PBE run on GaN (P63/mmc) finished: energy relative to wurtzite = 607.8 meV atom⁻¹
PET-MAD-S 1.6 (machine-learned potential) run on zinc-blende CdS (F-43m) finished: energy relative to wurtzite = 5.41 meV atom⁻¹